First-principles data

Fm-3m Li2O(111) on P63mc AlN(11-20) by r2SCAN+rVV10 -> interface separation energy 1.48 J m⁻², smallest cross-interface atomic separation 1.80 angstrom, interface dipole -2.80 eV
Immm Li2PdO2 (011)/P63/mmc MoSe2 (0001) heterojunction by r2SCAN+rVV10 with HSE06 band edges -> hole barrier from Li2PdO2 into MoSe2 -0.178 eV, electron barrier from MoSe2 into Li2PdO2 1.67 eV
LaPtGe2 (Cmcm) by DFT-r2SCAN -> formation energy -1.01 eV per atom
P42/mnm SnO2 (101) contacted by P42/mnm MoO2 (101) by r2SCAN+rVV10 with HSE06 band edges (remark: this method failed a lab check: a barrier's change between two metals on one substrate) -> barrier height ΦBn -0.183 eV, barrier height ΦBp 3.04 eV
Fm-3m NaBr (110) on top of Fd-3m Mg2GeO4 (110) by r2SCAN+rVV10 -> interface separation energy 1.16 J m⁻², smallest cross-interface atomic separation 2.22 angstrom, interface dipole -0.250 eV
P63/mmc Sm (0001) on top of Fm-3m Ir (111) by r2SCAN+rVV10 -> interface separation energy 4.59 J m⁻², smallest cross-interface atomic separation 2.61 angstrom, contact potential -2.23 eV
Fm-3m VN (100) on top of P4/nmm BiOI (001) by r2SCAN+rVV10 (remark: this method failed a lab check: work of separation) -> interface separation energy 0.514 J m⁻²
film of Ni (111) on CaF2 (111) by r2SCAN+rVV10 with HSE06 band edges -> barrier height ΦBn 3.59 eV
Fm-3m CdF2 (110) on top of Pm-3m Sr3BiN (110) by r2SCAN+rVV10 -> interface separation energy 1.52 J m⁻², smallest cross-interface atomic separation 2.30 angstrom, interface dipole 1.79 eV
ScSi deposited on CdTe (001) by DFT-r2SCAN -> specific interfacial energy 0.397 J m⁻²
Pmmn CuTe(001) on P21 Te2O5(10-1), fit 2 by r2SCAN+rVV10 -> smallest cross-interface atomic separation 1.99 angstrom, interface dipole -0.777 eV
R-3m CuCrO2(1-102) on I-4 ZnAl2Te4(001), fit 3 by r2SCAN+rVV10 with HSE06 band edges -> hole barrier from CuCrO2 into ZnAl2Te4 -0.714 eV, electron barrier from ZnAl2Te4 into CuCrO2 0.350 eV
Fm-3m TiC (100) on top of Fm-3m TaN (100) by r2SCAN+rVV10 -> interface separation energy 4.50 J m⁻², smallest cross-interface atomic separation 2.16 angstrom, contact potential 1.42 eV
R-3c IrF3 (01-12) on top of Pbca HfO2 (010) by r2SCAN+rVV10 -> interface separation energy 2.46 J m⁻², smallest cross-interface atomic separation 2.02 angstrom, interface dipole 1.71 eV
R-3m TlErS2 (0001) contacted by P63/mmc PtSn (10-11) by r2SCAN+rVV10 with HSE06 band edges (remark: this method failed a lab check: a barrier's change between two metals on one substrate; 4f levels left out) -> barrier height ΦBn 1.65 eV, barrier height ΦBp 0.159 eV
Im-3m Mo (110) on top of P4mm BaTiO3 (100) by r2SCAN+rVV10 (remark: this method failed a lab check: work of separation) -> interface separation energy 2.27 J m⁻²
Ir deposited on Si (110) by DFT-r2SCAN -> specific interfacial energy -1.70 J m⁻²
Pm-3m SrMnO3 (100)/Fm-3m LaN (100) heterojunction by r2SCAN+rVV10 with HSE06 band edges -> hole barrier from SrMnO3 into LaN -1.26 eV, electron barrier from LaN into SrMnO3 0.0455 eV
W0.25Mo0.75Te2/WS2 van der Waals heterostructure by HSE06 with r2SCAN's spin-orbit shift -> calculated energy gap of WS2 2.04 eV, calculated energy gap of W0.25Mo0.75Te2 1.33 eV
Ga0.5625Al0.4375As–GaP0.25As0.75 heterointerface, pseudomorphic on GaAs(001) by HSE06+SOC -> electron barrier from Ga0.5625Al0.4375As into GaP0.25As0.75 -0.224 eV, hole barrier from Ga0.5625Al0.4375As into GaP0.25As0.75 -0.185 eV, calculated energy gap of Ga0.5625Al0.4375As 1.92 eV, calculated energy gap of GaP0.25As0.75 1.51 eV
Pm-3m SrTl (100) on top of P42/nmc ZrO2 (100), coincidence cell 2 by r2SCAN+rVV10 (remark: this method failed a lab check: work of separation) -> interface separation energy 1.02 J m⁻²
Pm-3m Ti3InN (100) on top of P63/mmc Ru (10-10) by r2SCAN+rVV10 -> interface separation energy 5.00 J m⁻², smallest cross-interface atomic separation 2.26 angstrom, contact potential -1.18 eV
Pn-3m SiC2N4 (100)/I-42d CuGaSe2 (110) heterojunction, coincidence cell 2 by r2SCAN+rVV10 with HSE06 band edges -> hole barrier from SiC2N4 into CuGaSe2 -2.50 eV, electron barrier from CuGaSe2 into SiC2N4 1.70 eV
BiOCl/GeSe van der Waals heterostructure by r2SCAN+rVV10 with HSE06 band edges (remark: this method failed a lab check: barrier for holes) -> hole barrier from GeSe into BiOCl 3.19 eV